Computed values

| compound | symmetry | case | theory | formation energy at the VBM for charge state +1 [eV] | formation energy at the VBM for charge state 0 [eV] | formation energy at the VBM for charge state -1 [eV] | formation energy at the VBM for charge state -2 [eV] |
|---|---|---|---|---|---|---|---|
| Ba2Si3O8 | P21/c | V on Si's site, site 4e at 0.15 0.18 0.39, in the growth that favours it most | r2SCAN with HSE06 band edges | -2.48 | 0.83 | 5.68 | 12.25 |